First-principles data

| formula | space group | system | theory | remark | result |
|---|---|---|---|---|---|
| low quartz (SiO$_{2}$) | - | tin-vacancy pair (SnSi–VO), overall spin moment 0 μB when the defect charge is 0, 1 μB when it is -1 | DD-r2SCAN | from an extrapolated curve; such barriers missed their lab check, and real ones can be far lower | classical barrier for electron capture at charge state 0 (configuration-coordinate diagram) 0.02 eV |
| beta-Si3N4 | P63/m | B on Si's site next to interstitial H, net spin 1 μB at charge -1 and 0 μB at charge -2, in a metastable form at charge -1 | DD-r2SCAN | it has rearranged away from the named sites; one charge is never the lowest (negative U); the pair isn't bound at some charges; such barriers missed their lab check, and real ones can be far lower | classical barrier for electron capture at charge state -1 (configuration-coordinate diagram) 2.38 eV; Marcus barrier for hole capture in charge state -2 0.84 eV |
| monoclinic HfO$_{2}$ | P2$_{1}$/c | interstitial titanium (Ti$_{\mathrm{i}}$), overall spin moment 1 μB when the defect charge is +1, 0 μB when it is 0 | r²SCAN | the spin is unsure; such barriers missed their lab check, and real ones can be far lower | classical barrier for electron capture at charge state +1 (configuration-coordinate diagram) 0.00 eV; Marcus activation energy for electron capture by the defect in charge state +1 0.01 eV |
| InGaZnO$_{4}$ | P2/m | zinc on the gallium site (ZnGa), cation-ordered structure, total magnetic moment 1 μB for q = 0 and 0 μB for q = -1 | HSE06 | such barriers missed their lab check, and real ones can be far lower | classical barrier for electron capture at charge state 0 (configuration-coordinate diagram) 0.33 eV; Marcus activation energy for electron capture by the defect in charge state 0 0.70 eV; classical activation energy for hole capture at charge -1, from the CC diagram 0.00 eV; Marcus barrier for hole capture in charge state -1 0.01 eV |
| diamond cubic Si | Fd-3m | substitutional rhenium dopant (ReSi), overall spin moment 2 μB when the defect charge is +1, 1 μB when it is 0 | HISS | such barriers missed their lab check, and real ones can be far lower | classical activation energy for hole capture at charge 0, from the CC diagram 0.13 eV; Marcus barrier for hole capture in charge state 0 0.11 eV |
| 4H-SiC | - | rhenium-for-silicon substitution (ReSi), hexagonal Si site, spin moment 1 μB in charge state 0 and 0 μB in charge state -1 | DD-r2SCAN | such barriers missed their lab check, and real ones can be far lower | classical barrier for electron capture at charge state 0 (configuration-coordinate diagram) 0.25 eV; Marcus activation energy for electron capture by the defect in charge state 0 0.21 eV |
| hexagonal GaN | - | rhodium-for-gallium substitution (RhGa), overall spin moment 2 μB when the defect charge is 0, 3 μB when it is -1 | HISS | from an extrapolated curve; such barriers missed their lab check, and real ones can be far lower | classical activation energy for hole capture at charge -1, from the CC diagram 1.01 eV |
| beta-Ga2O3 | C2/m | vacancy of O next to a vacancy of O, on the O site with 3 Ga neighbours at a mean 1.91 Å and the O site with 3 Ga neighbours at a mean 1.87 Å, net spin 0 μB at charge +2 and 1 μB at charge +1 | HSE06 | one charge is never the lowest (negative U); from an extrapolated curve; such barriers missed their lab check, and real ones can be far lower | classical barrier for electron capture at charge state +2 (configuration-coordinate diagram) 0.05 eV; Marcus activation energy for electron capture by the defect in charge state +2 0.05 eV |